* HfNbSi2O7 (C2), on the lattice of HfVSi2O7: r2SCAN meta-GGA (remark: without LO-TO splitting) highest zone-center phonon frequency 1251 cm⁻¹